{"compound": "Pd2Cu2Sn", "space_group": "I4mm", "system": "fixed Au2Cu2Sn cell", "method": "MACE-MPA-0 (machine-learned potential)", "lowest zone-centre optic mode frequency (negative when imaginary) [1/cm]": 57.99}